DFT results

We ran r2SCAN+U on rhombohedral Li₂CdMnF₆ [R3] and found that its nearest neighbours (Li–F) is 1.93 Å, its nearest neighbours (Mn–F) is 2.09 Å and its nearest neighbours (Cd–F) is 2.18 Å.
When monoclinic Ag₂Pd₂RhO₆ [C2/m] is calculated with r2SCAN, the nearest neighbours (Pd–O) is 2.02 Å, the nearest neighbours (Rh–O) is 2.03 Å and the nearest neighbours (Ag–O) is 2.08 Å.
When orthorhombic KTlCuCl₃ [Cmcm] is calculated with r2SCAN+rVV10, the nearest neighbours (Cu–Cl) is 2.27 Å, the nearest neighbours (K–Cl) is 3.08 Å and the nearest neighbours (Tl–Cl) is 3.18 Å.
We ran r2SCAN on tetragonal SrMg₂Au₂ [P4/mmm] and found that its nearest neighbours (Mg–Au) is 2.80 Å and its nearest neighbours (Sr–Au) is 3.36 Å.